We ran r²SCAN with spin-orbit coupling on Cd2ZnO3 (Imm2) and found that its spin splitting at the valence edge in r2SCAN is 0.000 meV, its linear coefficient of the valence edge's spin splitting in r2SCAN is 0.28 eV Å, its share of Rashba's pattern in the valence edge's spins in r2SCAN is 26 %, its share of the valence edge's spins on one axis in r2SCAN is 94 % and its overall share of the valence edge's spins on one axis in r2SCAN is 78 %. When Al2TeSe2 (I41md, #109) is calculated with r²SCAN with spin-orbit coupling, the spin splitting at the valence edge in r2SCAN is 0.000 meV, the linear coefficient of the valence edge's spin splitting in r2SCAN is 0.03 eV Å, the share of Rashba's pattern in the valence edge's spins in r2SCAN is 0.00 %, the spin splitting at the conduction edge in r2SCAN is 0.000 meV and the linear coefficient of the conduction edge's spin splitting in r2SCAN is 0.11 eV Å. We ran r²SCAN with spin-orbit coupling on Mg3SeS2 (P-3m1) and found that its spin splitting at the valence edge in r2SCAN is 0.000 meV, its linear coefficient of the valence edge's spin splitting in r2SCAN is 0.00 eV Å, its share of Rashba's pattern in the valence edge's spins in r2SCAN is 0.00 %, its spin splitting at the conduction edge in r2SCAN is 0.000 meV and its linear coefficient of the conduction edge's spin splitting in r2SCAN is 0.00 eV Å. When scheelite HfGeO4 is calculated with r²SCAN with spin-orbit coupling, the spin splitting at the valence edge in r2SCAN is 0.000 meV, the linear coefficient of the valence edge's spin splitting in r2SCAN is 0.00 eV Å, the share of Rashba's pattern in the valence edge's spins in r2SCAN is 0.00 %, the spin splitting at the conduction edge in r2SCAN is 0.000 meV and the linear coefficient of the conduction edge's spin splitting in r2SCAN is 0.00 eV Å. We ran r²SCAN with spin-orbit coupling on Ca3UO6 (R-3, #148) and found that its spin splitting at the valence edge in r2SCAN is 0.000 meV, its linear coefficient of the valence edge's spin splitting in r2SCAN is 0.00 eV Å, its share of Rashba's pattern in the valence edge's spins in r2SCAN is 0.00 %, its spin splitting at the conduction edge in r2SCAN is 0.000 meV and its linear coefficient of the conduction edge's spin splitting in r2SCAN is 0.00 eV Å. When chalcopyrite MgGeP2 is calculated with r²SCAN with spin-orbit coupling, the spin splitting at the valence edge in r2SCAN is 0.000 meV, the linear coefficient of the valence edge's spin splitting in r2SCAN is 0.02 eV Å, the share of Rashba's pattern in the valence edge's spins in r2SCAN is 0.00 %, the spin splitting at the conduction edge in r2SCAN is 0.000 meV and the linear coefficient of the conduction edge's spin splitting in r2SCAN is 0.05 eV Å.